Simulation summary

Task: estimate the GFN1-xTB (tight binding) result for Ga3AlN4 [Amm2] (+1.5% uniaxial strain along [001]).
Answer: energy relative to the unstrained cell 0.891 meV/atom and uniaxial stress, positive in tension 1.503 GPa

Task: estimate the DFT-r2SCAN result for Al₂PSb [R3m, rhombohedral] (+2.4% biaxial strain in the (0001) plane).
Answer: energy relative to the unstrained cell 12.68 meV/atom and mean in-plane stress, positive in tension 3.304 GPa

Task: estimate the DFT-r2SCAN result for Ga₂In₃As₅ [R3m, rhombohedral] (-1.5% biaxial strain in the (0001) plane).
Answer: energy relative to the unstrained cell 4.941 meV/atom and mean in-plane stress, positive in tension -2.065 GPa

Task: estimate the HISS result for Pd2In3 [P-3m1] (-2% uniaxial strain along [11-20]) (remark: doubtful).
Answer: energy relative to the unstrained cell 2.812 meV/atom

Q: What does MACE-MPA-0 (machine-learned potential) give for TaNbWMo [I4/mmm] (-1% biaxial strain in the (001) plane)?
A: The energy relative to the unstrained cell is 5.540 meV/atom and the mean in-plane stress, positive in tension is -5.324 GPa.

Task: estimate the DFT-r2SCAN result for Hg₂SeTe [R3m, rhombohedral] (+3% biaxial strain in the (11-20) plane).
Answer: energy relative to the unstrained cell 12.10 meV/atom and mean in-plane stress, positive in tension 1.996 GPa

Q: What does DFT-PBEsol give for double perovskite tricalcium tungstate (+2.4% biaxial strain in the (100) plane, other dimensions held)?
A: The energy relative to the unstrained cell is 13.09 meV/atom and the mean in-plane stress, positive in tension is 6.493 GPa.

Q: What does DFT-r2SCAN give for cubic cadmium selenide [F4̄3m, cubic] (-3% biaxial strain in the (110) plane, other dimensions held)?
A: The energy relative to the unstrained cell is 19.90 meV/atom and the mean in-plane stress, positive in tension is -3.901 GPa.

Q: What does r2SCAN+D3(BJ)-ATM give for ZnSeF [C2, monoclinic] (+2.4% biaxial strain in the (001) plane)?
A: The energy relative to the unstrained cell is 4.415 meV/atom and the mean in-plane stress, positive in tension is 1.404 GPa.

Task: estimate the MEAM (force field) result for α-titanium [P6₃/mmc, hexagonal] (+1.5% shear strain between [11-20] and [1-100]).
Answer: energy relative to the unstrained cell 0.554 meV/atom and shear stress 0.672 GPa

Q: What does DFT-r2SCAN give for wolframite-type InVO4 [P2/c] (+3% biaxial strain in the (001) plane)?
A: The energy relative to the unstrained cell is 15.94 meV/atom and the mean in-plane stress, positive in tension is 7.312 GPa.

Task: estimate the DFT-PBEsol result for SnGeSTe [R3m, rhombohedral] (+0.8% biaxial strain in the (0001) plane).
Answer: energy relative to the unstrained cell 0.821 meV/atom and mean in-plane stress, positive in tension 0.708 GPa

Task: estimate the DFT-PBEsol result for AcSBr [P4/nmm] (+2.4% uniaxial strain along [001], other dimensions held).
Answer: energy relative to the unstrained cell 4.689 meV/atom and uniaxial stress, positive in tension 1.997 GPa

Q: What does TM give for KMg4SbBi2 [P4/mmm] (+0.8% uniaxial strain along [001])?
A: The energy relative to the unstrained cell is 0.202 meV/atom and the uniaxial stress, positive in tension is 0.300 GPa.

Q: What does r2SCAN+rVV10 give for ZnN₆ [P2₁/c, monoclinic] (+0.5% biaxial strain in the (100) plane)?
A: The energy relative to the unstrained cell is 0.093 meV/atom and the mean in-plane stress, positive in tension is 0.206 GPa.

Q: What does DFT-r2SCAN give for magnesium orthotitanate (Mg₂TiO₄) [P3̄m1, trigonal] (+3% shear strain between [1-100] and [0001])?
A: The energy relative to the unstrained cell is 1.375 meV/atom and the shear stress is 1.318 GPa.